Computed values

thallium silver titanium selenide (Tl₂Ag₂TiSe₄) (C222); r2SCAN+rVV10; m*_DOS (electrons) 2.7 m₀; electron effective density of states (Nc) at 300 K 1.1e+20 cm^-3; gap to the next-higher conduction band 0.08 eV; hole effective mass 0.59 m₀; m_dh* 1.7 m₀; N_V (300 K) 5.7e+19 cm^-3
Ni₂Si(P₂O₇)₂ (C2/c); r2SCAN+U; m*_DOS (electrons) 25 m₀; electron effective density of states (Nc) at 300 K 3.1e+21 cm^-3; separation between the lowest conduction band and the next one of the same spin 0.03 eV; hole effective mass 8.8 m₀; m_dh* 9.4 m₀; N_V (300 K) 7.3e+20 cm^-3
galena (PbS); HSE06+SOC; m*_DOS (electrons) 0.24 m₀; electron effective density of states (Nc) at 300 K 2.9e+18 cm^-3; hole effective mass 0.10 m₀; m_dh* 0.23 m₀; N_V (300 K) 2.8e+18 cm^-3; vs lab value: hole mass 0.1 m_e (halite, density-of-states)
PtS₆Br₂ (P1̄); r2SCAN+rVV10; m*_DOS (electrons) 4.3 m₀; electron effective density of states (Nc) at 300 K 2.3e+20 cm^-3; gap to the next-higher conduction band 0.36 eV; hole effective mass 1.2 m₀; m_dh* 1.3 m₀; N_V (300 K) 3.5e+19 cm^-3
ZnFeP₂O₇ (P2₁/c); r2SCAN+U; m*_DOS (electrons) 2.8 m₀; electron effective density of states (Nc) at 300 K 1.1e+20 cm^-3; separation between the lowest conduction band and the next one of the same spin 0.00 eV; m_dh* 20 m₀; N_V (300 K) 2.2e+21 cm^-3; energy offset ΔE to the next same-spin valence band 0.04 eV
copper scandium indium oxide (Cu₂ScInO₄) (P3̄m1); DFT-r2SCAN; m*_DOS (electrons) 0.55 m₀; electron effective density of states (Nc) at 300 K 1e+19 cm^-3; gap to the next-higher conduction band 2.36 eV; hole effective mass 2.7 m₀; m_dh* 13 m₀; N_V (300 K) 1.2e+21 cm^-3
C₁₈H₁₆ClNO (P2₁); r2SCAN+rVV10; m*_DOS (electrons) 2.9 m₀; electron effective density of states (Nc) at 300 K 1.2e+20 cm^-3; gap to the next-higher conduction band 0.17 eV; hole effective mass 37 m₀; m_dh* 19 m₀; N_V (300 K) 2.1e+21 cm^-3
HfGeTe₃ (Pnma); r2SCAN+rVV10; m*_DOS (electrons) 1.0 m₀; electron effective density of states (Nc) at 300 K 2.6e+19 cm^-3; gap to the next-higher conduction band 0.00 eV; hole effective mass 0.98 m₀; m_dh* 1.1 m₀; N_V (300 K) 2.9e+19 cm^-3
rubidium iron sulfide (Rb₃FeS₃) (Cmce); r2SCAN+rVV10; m*_DOS (electrons) 14 m₀; electron effective density of states (Nc) at 300 K 1.3e+21 cm^-3; separation between the lowest conduction band and the next one of the same spin 0.00 eV; hole effective mass 9.5 m₀; m_dh* 5.9 m₀; N_V (300 K) 3.6e+20 cm^-3
MnTe₆O₁₃ (R3̄); r2SCAN+U; m*_DOS (electrons) 4.3 m₀; electron effective density of states (Nc) at 300 K 2.3e+20 cm^-3; separation between the lowest conduction band and the next one of the same spin 0.08 eV; hole effective mass 37 m₀; m_dh* 16 m₀; N_V (300 K) 1.7e+21 cm^-3
magnesium cobalt vanadium oxide (Mg₁₄CoVO₁₆) (Pmmm); r2SCAN+U; m*_DOS (electrons) 11 m₀; electron effective density of states (Nc) at 300 K 8.8e+20 cm^-3; separation between the lowest conduction band and the next one of the same spin 1.00 eV; m_dh* 17 m₀; N_V (300 K) 1.8e+21 cm^-3; energy offset ΔE to the next same-spin valence band 0.02 eV
Cs2NaCmCl6 (Fm-3m); r2SCAN+rVV10; m*_DOS (electrons) 20 m₀; electron effective density of states (Nc) at 300 K 2.3e+21 cm^-3; separation between the lowest conduction band and the next one of the same spin 0.15 eV; energy of the opposite-spin conduction band minimum above the CBM 1.04 eV; hole effective mass 4.2 m₀; m_dh* 6.6 m₀
Rb4K2Fe2O5 (C2/m); r2SCAN+U; m*_DOS (electrons) 0.56 m₀; electron effective density of states (Nc) at 300 K 1e+19 cm^-3; separation between the lowest conduction band and the next one of the same spin 0.95 eV; hole effective mass 45 m₀; m_dh* 17 m₀; N_V (300 K) 1.7e+21 cm^-3
cubic Ni-I boracite (Ni₃B₇O₁₃I); r2SCAN+U; m*_DOS (electrons) 20 m₀; electron effective density of states (Nc) at 300 K 2.2e+21 cm^-3; separation between the lowest conduction band and the next one of the same spin 0.00 eV; hole effective mass 7.6 m₀; m_dh* 19 m₀; N_V (300 K) 2e+21 cm^-3
magnesium nickel chromium oxide (Mg₁₄NiCrO₁₆) (Pmmm); r2SCAN+U; m*_DOS (electrons) 4.1 m₀; electron effective density of states (Nc) at 300 K 2.1e+20 cm^-3; separation between the lowest conduction band and the next one of the same spin 0.01 eV; hole effective mass 1.1 m₀; m_dh* 2.9 m₀; N_V (300 K) 1.2e+20 cm^-3
C₃₆H₄₂Cr (C2); r2SCAN+rVV10; m*_DOS (electrons) 8.0 m₀; electron effective density of states (Nc) at 300 K 5.7e+20 cm^-3; separation between the lowest conduction band and the next one of the same spin 0.07 eV; energy of the opposite-spin conduction band minimum above the CBM 0.02 eV; m_dh* 9.3 m₀; N_V (300 K) 7.1e+20 cm^-3